First-principles data

Within r2SCAN+rVV10, Gd3InO (space group Pm-3m, cubic) is found to have a magnetic moment per atom of 0.00 μB per atom.

Ti4Mo2Si5 (space group Ibam, orthorhombic) was studied in r2SCAN meta-GGA, where its magnetic moment per atom equals 0.00 μB per atom.